First-principles data

DFT (PBEsol) run on InAg₅Sr (100) surface (I4̄m2, tetragonal), d_slab = 3.6 Å finished: work function Φ = 4.35 eV
rVV10 run on VSe₂ (Cmce, orthorhombic), sheet, layer count 4 finished: net magnetic moment μ = 0.32 Bohr magnetons per atom
rVV10 run on MoSTe (P3m1, trigonal), P at the S position (P_S) (site 1 of 3), on 1 of 12 sublattice sites finished: energy of substitution = 1.24 eV
MS0 run on β-Nb₂C finished: density of states N(E) averaged over approximately E_F ± 0.4 eV = 0.461 states/eV per atom
PBEsol+DMFT run on MnGdSi (P4/nmm, tetragonal), As at the Si position (As_Si), on 1 of 8 sublattice sites finished: largest long-lived d-shell local moment in the paramagnetic state = 2.038 Bohr magnetons, largest instantaneous d-electron local moment = 2.680 Bohr magnetons
HSEsol run on ScAuSn (P63mc) finished: density of states N(E) averaged over approximately E_F ± 0.2 eV = 0.156 states/eV per atom
DFT (r2SCAN) run on padmaite (BiPdSe) finished: density of states N(E) averaged over approximately E_F ± 0.4 eV = 0.393 states/eV per atom
AM05 run on PtSSe, Br at the Se position (Br_Se) in a sheet, on 1 of 12 sublattice sites (remark: doubtful: it includes the strain energy of another functional's geometry) finished: energy of substitution = 0.90 eV